Q: What does DD-PBE0 on HSE06 geometries give for the Mg-N pair (Mg_Si–N_O) in quartz (silica) (space group P3221) (charge +1, spin 1, about C1 symmetry, nucleus: O with 1 Si at 1.57 Å and 1 Mg at 1.84 Å, 2.86 Å from the atom with the most spin)?
A: The isotropic ¹⁷O hyperfine coupling a is -0.99 MHz, the axial ¹⁷O hyperfine coupling b (A∥ = a + 2b) is -1.23 MHz, the quadrupole coupling eQVzz/h of ¹⁷O is -2.58 MHz and the net spin on the atom (in its Voronoi cell) is 0.011 electrons.

Task: estimate the r²SCAN on HSE06 geometries result for the Mg-vacancy pair (Mg_Hf–V_O) in baddeleyite-type hafnia (charge +1, spin 1/2, on the O site with 3 Hf at a mean 2.08 Å, about C1 symmetry, nucleus: O with 3 Hf at 2.04 to 2.17 Å, 2.58 Å from the atom with the most spin) (remark: this charge is never the stable one; in a test radical the isotropic part was over 25% off the all-electron value).
Answer: isotropic ¹⁷O hyperfine coupling a -20.6 MHz and axial ¹⁷O hyperfine coupling b (A∥ = a + 2b) -15.2 MHz